Computed values

Task: estimate the PET-OMAD-S (machine-learned potential) result for a neutral Si monovacancy in Ge7Si (R3, No. 146) (in the silicon-rich limit, using a cell of 32 atoms).
Answer: formation energy 0.89 eV